Simulation summary

[PBE0-D3(BJ)/SMD//B3LYP-D4] HF-assisted hydrolysis of the Si–Br bond in SiH3-Br in aqueous solution, associative attack at 1 molar etchant, with 3 more water molecules included explicitly (remark: this method missed its lab check; no saddle was found, so a constrained structure stands in for it): Gibbs energy of the first transition state relative to the separated reactants (Si-O forms, 25 °C) = 29.5 kJ/mol
[r2SCAN+rVV10//rev-vdW-DF2] orthorhombic silicon phosphide in Cmc2_1, no. 36 (remark: not checked against measurements): formation energy (from solid Si and black phosphorus) = -0.17 eV/atom
[HSE06] bixbyite indium oxide, Tc dopant on an In site, ground-state structure at each charge state q (remark: the supercell may bias an open shell's anisotropy; not checked against measurements): change in formation energy at a hydrostatic volume change of -1.5% (charge +3, Fermi level at the valence band top) = 19 meV, change in formation energy at a hydrostatic volume change of +1.5% (charge +3, Fermi level at the valence band top) = -26 meV, change in formation energy at -2% biaxial strain in the (001) plane in the most favourable orientation (charge +3, Fermi level at the valence band top) = 84 meV, change in formation energy at +2% biaxial strain in the (001) plane in the most favourable orientation (charge +3, Fermi level at the valence band top) = -14 meV, change in formation energy at -1% strain under uniaxial stress along [110] in the most favourable orientation (charge +3, Fermi level at the valence band top) = 14 meV, change in formation energy at +1% strain under uniaxial stress along [110] in the most favourable orientation (charge +3, Fermi level at the valence band top) = -15 meV
[r2SCAN+rVV10 on r2SCAN geometries] Si(100)-2×1 fully covered by Cl-Si-Si-Cl dimers, one impact of a neutral 25 eV H atom, incident along the normal, on a line that passes 1.91 Å from Si 1.2 Å below the top and 0.14 Å from Si 2.5 Å below the top, slab at 0 K, at the moment of the greatest force on the projectile (remark: not checked against measurements; the pseudopotentials make the closest collision's repulsion too low; one trajectory, not a mean): potential energy (relative to the slab at rest and the projectile far away) = 23.06 eV